Simulation summary

formula & symmetry & system & functional & calculated minimum direct band gap [eV] \\
\hline
In2S2Se & C2/c & (001) surface, 8.9 Å film & r2SCAN meta-GGA & 2.103 \\
RuWO5 & Amm2 & (110) surface, 5.4 Å film & DFT (PBEsol) & 0.452 \\